- AgBi2RuO8 [Cmmm], at 300 K: DFT-r2SCAN cutoff frequency for 50% of the phonon heat transport in 100 nm grains 74 cm-1, cutoff frequency for 90% of the phonon heat transport in 100 nm grains 179 cm-1
- orthorhombic MnK2S2 [Ibam, orthorhombic], calculated at 300 K: r2SCAN+rVV10 cutoff frequency for 50% of the phonon heat transport in 100 nm grains 54 cm-1, cutoff frequency for 90% of the phonon heat transport in 100 nm grains 129 cm-1
- orthorhombic Sr2Ge, calculated at 300 K: DFT-r2SCAN cutoff frequency for 50% of the phonon heat transport in 100 nm grains 48 cm-1, cutoff frequency for 90% of the phonon heat transport in 100 nm grains 118 cm-1
- tetragonal MnBa3S5 [I4/mcm, tetragonal], calculated at 300 K: r2SCAN+rVV10 cutoff frequency for 50% of the phonon heat transport in 100 nm grains 39 cm-1, cutoff frequency for 90% of the phonon heat transport in 100 nm grains 133 cm-1
- orthorhombic Sr2Si2O5(OH)2·H2O [Fdd2, orthorhombic], calculated at 300 K: DFT-r2SCAN cutoff frequency for 50% of the phonon heat transport in 100 nm grains 62 cm-1, cutoff frequency for 90% of the phonon heat transport in 100 nm grains 188 cm-1
- orthorhombic MgSrBaSb2 [Cmc21, orthorhombic], calculated at 300 K: r2SCAN+rVV10 cutoff frequency for 50% of the phonon heat transport in 100 nm grains 47 cm-1, cutoff frequency for 90% of the phonon heat transport in 100 nm grains 95 cm-1
- rhombohedral ScCuOS [R-3m, rhombohedral], calculated at 300 K: DFT-r2SCAN cutoff frequency for 50% of the phonon heat transport in 100 nm grains 96 cm-1, cutoff frequency for 90% of the phonon heat transport in 100 nm grains 292 cm-1
- orthorhombic AlCa3N3 [Cmce, orthorhombic], calculated at 600 K: DFT-r2SCAN cutoff frequency for 50% of the phonon heat transport in 100 nm grains 84 cm-1, cutoff frequency for 90% of the phonon heat transport in 100 nm grains 257 cm-1
- NaCl-type MgTe, calculated at 300 K: r2SCAN+rVV10 cutoff frequency for 50% of the phonon heat transport in 100 nm grains 64 cm-1, cutoff frequency for 90% of the phonon heat transport in 100 nm grains 106 cm-1
- monoclinic ScNiZnO4 [C2/c, monoclinic], calculated at 300 K: r2SCAN+U cutoff frequency for 50% of the phonon heat transport in 100 nm grains 92 cm-1, cutoff frequency for 90% of the phonon heat transport in 100 nm grains 244 cm-1
- rhombohedral Co3B7O13I [R3c, rhombohedral], calculated at 300 K: r2SCAN+U cutoff frequency for 50% of the phonon heat transport in 100 nm grains 116 cm-1, cutoff frequency for 90% of the phonon heat transport in 100 nm grains 387 cm-1
- orthorhombic Pd3K2S4 [Fddd, orthorhombic], calculated at 300 K: DFT-r2SCAN cutoff frequency for 50% of the phonon heat transport in 100 nm grains 87 cm-1, cutoff frequency for 90% of the phonon heat transport in 100 nm grains 163 cm-1
- tetragonal Ga4GeSb2Te [I-42m, tetragonal], calculated at 600 K: r2SCAN+rVV10 cutoff frequency for 50% of the phonon heat transport in 100 nm grains 57 cm-1, cutoff frequency for 90% of the phonon heat transport in 100 nm grains 100 cm-1
- Ca2CrSbO6 [P21/m], at 600 K: r2SCAN+U cutoff frequency for 50% of the phonon heat transport in 100 nm grains 94 cm-1, cutoff frequency for 90% of the phonon heat transport in 100 nm grains 326 cm-1
- orthorhombic Sn2Mg6Ge [Immm, orthorhombic], calculated at 600 K: DFT-r2SCAN cutoff frequency for 50% of the phonon heat transport in 100 nm grains 66 cm-1, cutoff frequency for 90% of the phonon heat transport in 100 nm grains 203 cm-1
- cubic Cr4MnCuSe8 [F-43m, cubic], calculated at 300 K: DFT-r2SCAN cutoff frequency for 50% of the phonon heat transport in 100 nm grains 57 cm-1, cutoff frequency for 90% of the phonon heat transport in 100 nm grains 120 cm-1
- PtGaCrO6 [P42nm], at 600 K: DFT-r2SCAN cutoff frequency for 50% of the phonon heat transport in 100 nm grains 101 cm-1, cutoff frequency for 90% of the phonon heat transport in 100 nm grains 212 cm-1
- orthorhombic MnCaOS [Cmc21, orthorhombic], calculated at 300 K: DFT-r2SCAN cutoff frequency for 50% of the phonon heat transport in 100 nm grains 80 cm-1, cutoff frequency for 90% of the phonon heat transport in 100 nm grains 215 cm-1
- C-type Pr2O3, calculated at 600 K: DFT-r2SCAN cutoff frequency for 50% of the phonon heat transport in 100 nm grains 54 cm-1, cutoff frequency for 90% of the phonon heat transport in 100 nm grains 131 cm-1
- trigonal FeBiSbO6 [P312, trigonal], calculated at 300 K: r2SCAN+U cutoff frequency for 50% of the phonon heat transport in 100 nm grains 71 cm-1, cutoff frequency for 90% of the phonon heat transport in 100 nm grains 268 cm-1
- hexagonal GaBaAsO [P63mc, hexagonal], calculated at 300 K: DFT-r2SCAN cutoff frequency for 50% of the phonon heat transport in 100 nm grains 75 cm-1, cutoff frequency for 90% of the phonon heat transport in 100 nm grains 142 cm-1
- trigonal SnBi4Se7 [P-3m1, trigonal], calculated at 300 K: r2SCAN+rVV10 cutoff frequency for 50% of the phonon heat transport in 100 nm grains 34 cm-1, cutoff frequency for 90% of the phonon heat transport in 100 nm grains 110 cm-1
- tetragonal ThOS [P4/nmm, tetragonal], calculated at 600 K: DFT-r2SCAN cutoff frequency for 50% of the phonon heat transport in 100 nm grains 91 cm-1, cutoff frequency for 90% of the phonon heat transport in 100 nm grains 372 cm-1
- Gd2MoO6 [I41/acd], at 300 K: DFT-r2SCAN cutoff frequency for 50% of the phonon heat transport in 100 nm grains 124 cm-1, cutoff frequency for 90% of the phonon heat transport in 100 nm grains 476 cm-1
- beta-HfB2O5, calculated at 300 K: DFT-r2SCAN cutoff frequency for 50% of the phonon heat transport in 100 nm grains 96 cm-1, cutoff frequency for 90% of the phonon heat transport in 100 nm grains 422 cm-1
- rhombohedral VY3O6 [R-3, rhombohedral], calculated at 300 K: r2SCAN+U cutoff frequency for 50% of the phonon heat transport in 100 nm grains 86 cm-1, cutoff frequency for 90% of the phonon heat transport in 100 nm grains 211 cm-1
- cubic Co2ZnS4 [Fd-3m, cubic], calculated at 300 K: DFT-r2SCAN cutoff frequency for 50% of the phonon heat transport in 100 nm grains 98 cm-1, cutoff frequency for 90% of the phonon heat transport in 100 nm grains 247 cm-1
- RbLuO2 [R-3m], at 300 K: DFT-r2SCAN cutoff frequency for 50% of the phonon heat transport in 100 nm grains 95 cm-1, cutoff frequency for 90% of the phonon heat transport in 100 nm grains 166 cm-1
- AgF2 [Pbcn], at 300 K: r2SCAN+rVV10 cutoff frequency for 50% of the phonon heat transport in 100 nm grains 46 cm-1, cutoff frequency for 90% of the phonon heat transport in 100 nm grains 152 cm-1
- βII-MnLi2SiO4, calculated at 600 K: r2SCAN+U cutoff frequency for 50% of the phonon heat transport in 100 nm grains 85 cm-1, cutoff frequency for 90% of the phonon heat transport in 100 nm grains 233 cm-1
- tetragonal VCr2O5 [I41/amd, tetragonal], calculated at 600 K: r2SCAN+U cutoff frequency for 50% of the phonon heat transport in 100 nm grains 125 cm-1, cutoff frequency for 90% of the phonon heat transport in 100 nm grains 322 cm-1
- orthorhombic Lu3Gd5O12 [I212121, orthorhombic], calculated at 600 K: DFT-r2SCAN cutoff frequency for 50% of the phonon heat transport in 100 nm grains 57 cm-1, cutoff frequency for 90% of the phonon heat transport in 100 nm grains 133 cm-1